Calculated properties

| crystal | symmetry | system | method | remark | result |
|---|---|---|---|---|---|
| AgInTe<sub>2</sub> | R3m | neutral V<sub>In</sub>, periodic cell with 28 atoms | r2SCAN | - | DOS within ~0.4 eV of E<sub>F</sub> 0.341 states/eV per atom |
| PaPt<sub>3</sub> | P6<sub>3</sub>/mmc | - | PBEsol | - | softest optical mode frequency at q = 0 (negative if unstable) 55.56 cm-1 |
| AgCdSb(110) | F-43m | d<sub>slab</sub> = 6.9 Å | PBE | doubtful: it includes the strain energy of another functional's geometry | surface energy 0.5 J/m² |
| InCu3O2 | R-3m | (0001) surface, 6.5 Å film | LDA | doubtful: it includes the strain energy of another functional's geometry | surface energy 0.2 J/m² |
| HfGe3Si4O16 | P1 | - | PBEsol | - | average bond length from Ge to its 4 closest atoms 1.751 Å |
| Hf<sub>2</sub>Zr<sub>2</sub>TiN<sub>5</sub> | Immm | - | PBE | doubtful: it includes the strain energy of another functional's geometry | ΔE<sub>f</sub> -1.7 eV/atom |
| Mg<sub>2</sub>Pt<sub>3</sub>O<sub>8</sub>(0001) | R-3m | d<sub>slab</sub> = 4.8 Å | PBEsol | - | surface energy 0.8 J/m² |
| InAl<sub>2</sub>N<sub>3</sub> | P3m1 | neutral V<sub>Al</sub> (site 3 of 4), periodic cell with 48 atoms | PBEsol | doubtful: the moment doesn't fit the electron count, so bands are partly filled on this k-mesh | computed largest gap near E<sub>F</sub> 0.598 eV; computed occupied-unoccupied gap 0.000 eV |
| Pd<sub>2</sub>AuCu<sub>3</sub>Sn<sub>6</sub> | R3 | - | WC | - | DOS within ~0.4 eV of E<sub>F</sub> 0.350 states/eV per atom |
| Co<sub>4</sub>HfZrSi<sub>4</sub>(010) | C2/m | d<sub>slab</sub> = 7.5 Å | PW91 | - | DOS within ~0.2 eV of E<sub>F</sub> 1.052 states/eV per atom |
| Sn<sub>2</sub>GeSiO<sub>8</sub> | I-4 | Cl<sub>O</sub> (next to 1 Ge), x_Cl = 12.5% | PBEsol | - | mean separation between the doped site and its nearest neighbour (NN) 2.457 Å; relative change in volume per atom 37.89 % |
| Na<sub>2</sub>CdPb(110) | F-43m | d<sub>slab</sub> = 10.6 Å | LDA | doubtful | DOS within ~0.2 eV of E<sub>F</sub> 0.187 states/eV per atom |